Calculated properties

Within GGA-PBEsol, three-coordinate F next to Y in the HfO2 layer of a HfO2 (2 nm)/SiO2 (1.4 nm) gate stack is found to have a SiO2-equivalent thickness of 1.85 nm.